Calculated properties

- K2NaNi3O6 (space group #12): r²SCAN+U net spin moment 0.00 μB/atom
- ReNiB (space group Pnma): r2SCAN net spin moment 0.00 μB/atom
- half-Heusler titanium nickel tin: HSE06 formation energy from the elements -0.58 eV per atom
- NaBaOs2O6 (space group #123): r2SCAN site magnetic moment (max.) 0.79 Bohr magnetons, magnetization 0.00 T, modulus of the electron spin polarization P(EF) 0.0 %, E(lowest non-FM order) − E(FM) -44 meV per magnetic atom
- Eu3GaO6 (space group #36): r2SCAN formation energy from the elements -2.91 eV per atom
- MoO3 (molybdenum trioxide) (space group #129): a learned potential, harmonic, on a structure that the potential relaxed and DFT didn't frequency of the softest zone-centre optic mode with a machine-learning interatomic potential (negative when imaginary) -456 cm^-1, ω_max(Γ) (MLIP, no LO-TO splitting) 1017 cm^-1, lowest vibrational wavenumber among modes that double the unit cell (machine-learned force field, negative when imaginary) -483 cm^-1, wavenumber of the largest imaginary mode from a machine-learned force field (written as negative, 0 if absent) -483 cm^-1, highest phonon frequency from a machine-learned interatomic potential 1045 cm^-1 [experiment: MoO3 (Pnma): highest zone-centre phonon = 1000 cm⁻¹ (298 K, b_u Mo-O1 stretch, infrared spectroscopy)]
- Sr3Pb2O7 (space group #36): r2SCAN net spin moment 0.00 μB/atom
- PTe3 (space group #166): r²SCAN+rVV10 atomic volume 30.0 Å3/atom
- EuInBS4 (space group #82): r²SCAN+rVV10 mass density 4.62 g/cm³, signed distance to the hull of all other phases (positive above) 43 meV per atom, energy of cohesion 4.52 eV per atom
- Cu2MnFeS4 (space group #8): r2SCAN net spin moment 0.00 μB/atom
- Li2Fe3Ni9P7 (space group #174): r2SCAN mass density 6.26 g/cm³, energy of cohesion 4.54 eV per atom, Fermi-level density of states 0.456 per eV per atom
- BaU3Te5 (space group #63): PBE atomic volume 34.1 Å3/atom
- cubic perovskite potassium copper fluoride: HSE06 calculated band-gap energy 1.84 eV
- Tl3SiTe3 (space group R-3): r2SCAN formation energy from the elements -0.31 eV per atom
- K2Ta2WO9 (space group #99): r2SCAN atomic volume 13.2 Å3/atom
- Na2AlBO4 (space group #7): r2SCAN mass density 2.95 g/cm³, signed distance to the hull of all other phases (positive above) 50 meV per atom, energy of cohesion 5.49 eV per atom